First-principles data

With r²SCAN, we obtain for TiCdLi₂O₄ (I4̄, No. 82) a directionally averaged hole effective mass (harmonic mean) of 2.547 mₑ and a frequency of the highest optical mode at Γ in the computed cell of 730.2 1/cm.